According to PET-OMat-S (machine-learned potential), Mg2Co3Ga in P63/mmc, No. 194 has a lowest optical phonon at the zone centre (negative if imaginary) of 100.7 cm⁻¹.